Computed values

sX-LDA gives potassium palladium platinum telluride (K₂Pd₂PtTe₄) in #12 (remark: doubtful: it includes the strain energy of another functional's geometry) an energy of mixing from K2Pt3Te4 and K2Pd3Te4 in the Fmmm structure of -0.350 meV/atom.
HSE gives potassium palladium platinum telluride (K₂PdPt₂Te₄) in #69 (remark: doubtful: the cell and its end members may not have kept one structure) an energy of mixing from K2Pt3Te4 and K2Pd3Te4 in the Fmmm structure of -0.266 meV/atom.